Computed values

β-Si3N4 (P63/m), Al on Si's site next to interstitial O, charge 0, spin 1/2, about C1 symmetry, nucleus: N with 1 O at 1.44 Å, 2 Si at 1.78 to 1.81 Å and 1 Al at 1.99 Å, 1.44 Å from the atom with the most spin by PBEsol on HSE06 geometries => isotropic ¹⁴N hfcc 1.61 MHz, ¹⁴N anisotropic hyperfine constant b (A∥ = a + 2b) 3.12 MHz, e²Qq/h (¹⁴N) 5.04 MHz, net spin within the atom's Voronoi cell 0.049 electrons